Calculated properties

According to r²SCAN, the (110) monoclinic As2BCs3 surface (C2/c, no. 15) has a surface energy of 0.19 J/m^2.
According to r²SCAN, the (20-3) surface of Na2Mg2O3 (P21/c) has a surface energy of 1.04 J/m^2.